Simulation summary

Within rev-vdW-DF2, RuO2 adsorbed on the Ru(0001) surface precovered with 7.9 × 10^14 CO/cm² (in-plane cell area 1.02 nm²) is found to have a net charge of the adsorbed species by Bader analysis of -0.73 e, a work function shift upon adsorption of 0.15 eV and an upper end of the adsorbate's harmonic vibrational spectrum of 651 1/cm. CCHCHCHC on O-precovered Mo(110) (10.7 O/nm²) (in-plane cell area 1.12 nm²) was studied in rev-vdW-DF2 (remark: the layer rearranges into a higher form than its reference, and a lower one may exist; the layer has a lower arrangement that the search missed), where its net charge of the adsorbed species by Bader analysis equals -1.77 e, its work function shift upon adsorption equals -0.48 eV and its upper end of the adsorbate's harmonic vibrational spectrum equals 3087 1/cm.